BaSrAu4 [Immm] by BEEF-vdW -> cell volume per atom 28.5 Å³/atom
CsKIn₂O₂ [Cm, #8] by DFT (PBEsol) -> cell volume per atom 24.9 Å³/atom
TaWMoAs₃ [R3, #146] by DFT-LDA -> DOS within ~0.2 eV of EF 0.593 states/eV per atom
Pt₂AlGaGe₂ [P4̄m2, #115] by PET-OMat-S (machine-learned potential) -> highest Γ-point phonon frequency of the simulation cell 270.5 cm⁻¹, mixing enthalpy with respect to F4̄3m PtGaGe and F4̄3m PtAlGe -1.211 meV/atom
Ag₁₀InSn [C2/m, #12] by PET-OMat-S (machine-learned potential) -> cell volume per atom 18.7 Å³/atom
CaPtN [P42/mmc] by optB88-vdW -> DOS within ~0.2 eV of EF 0.313 states/eV per atom
CsKSe [P4/nmm, #129] by r2SCAN meta-GGA -> heat of formation -1.30 eV atom⁻¹
Sn₂TaNbO₇ [Cm, #8] by SevenNet-l3i5 (machine-learned potential) -> bulk elastic modulus 75 GPa
MgCoGa [I4mm] by HSE06 hybrid DFT (remark: doubtful) -> c44 62.26 GPa, Voigt-Reuss-Hill Poisson ratio ν_VRH 0.276, vL (polycrystal) 4.729 km/s, polycrystalline shear wave velocity 2.630 km/s, Debye temperature ΘD from the average sound velocity 349.7 K
Sr3La4O9 [R3] by BEEF-vdW -> calculated band gap 3.13 eV
VMg3Se4 [P-43m] by DFT (PBEsol) -> crystallographic density Dx 3.279 g/cc, mean NN distance 2.551 Å, a 6.061 Å, average distance from the Mg site to its 4 nearest neighbors 2.593 Å
Cd₃ZnSTe₃ [R3m, #160], +1.5% (112̄0) biaxial strain by HSE06 hybrid DFT -> cell volume per atom 31.7 Å³/atom